Calculated properties

BaSrScNbO6 (P4/nmm) / DFT (PBE) (remark: doubtful) / harmonic average of the effective mass of holes over crystal directions 1.535 m0
Sc2AlN3 (P21/m) / DFT (PBE) / harmonic average of the effective mass of holes over crystal directions 0.445 m0
ordered AlAs₀.₇₅Sb₀.₂₅ (Pmm2) / PBE+D3 (remark: doubtful) / harmonic average of the effective mass of holes over crystal directions 0.364 m0
ordered Sn₀.₅Si₀.₂₅Ge₀.₂₅O₂ (Immm) / DFT (LDA) / harmonic average of the effective mass of holes over crystal directions 1.301 m0 / GH 120.7 GPa / Hill-averaged Young's modulus 310.8 GPa / highest zone-center phonon frequency of the computed cell 823.8 cm⁻¹ / ΔH_mix relative to SnSiO₄ (Cmmm) and SnGeO₄ (Cmmm) 2.771 meV atom⁻¹
Al5PAs3Sb (Imm2) / DFT (PBEsol) (remark: doubtful) / harmonic average of the effective mass of holes over crystal directions 0.244 m0
SbPO4 (P21/m) / r2SCAN+rVV10 / harmonic average of the effective mass of holes over crystal directions 0.916 m0
In4BrCl3 (Cm) / DFT (LDA) / harmonic average of the effective mass of holes over crystal directions 0.392 m0
Rb2Pb2Sn2O7 (P-3) / DFT (PBE) (remark: doubtful) / harmonic average of the effective mass of holes over crystal directions 2.942 m0
LaYAg₂W₄O₁₆ (C2) / vdW-DF-cx (remark: doubtful) / harmonic average of the effective mass of holes over crystal directions 2.581 m0
ordered W₀.₂₅Mo₀.₇₅Te₁.₅S₀.₅ (Pm) / DFT (r2SCAN) / harmonic average of the effective mass of holes over crystal directions 1.611 m0
ordered BaZr₀.₅Hf₀.₅O₃ (P4/mmm) / DFT (PBE) (remark: doubtful) / harmonic average of the effective mass of holes over crystal directions 1.286 m0
platinum(IV) sulfide (PtS₂) (P3̄m1), two-dimensional crystal, 2-layer slab / DFT (LDA) / harmonic average of the effective mass of holes over crystal directions 0.524 m0
B₂NP (P3m1) / DFT (r2SCAN) / harmonic average of the effective mass of holes over crystal directions 0.310 m0
ordered MoSe₁.₅Te₀.₅ (Cm) / PBE+D3(BJ) / harmonic average of the effective mass of holes over crystal directions 1.058 m0
YSc₂In₂N₅ (Imm2) / DFT (PBE) (remark: doubtful) / harmonic average of the effective mass of holes over crystal directions 0.472 m0
α-cristobalite silicon dioxide (P4₁2₁2) / DFT (PBEsol) / harmonic average of the effective mass of holes over crystal directions 1.773 m0